Simulation summary

At the r2SCAN level, Ta3GeC2 (P63/mmc, No. 194) shows a bulk modulus of 251 GPa.

At the HSE06 with r2SCAN's spin-orbit shift level, the In2Se3-tet/HfSSe vdW heterojunction shows a computed lower sheet's gap of 1.41 eV and a computed upper sheet's gap of 1.50 eV.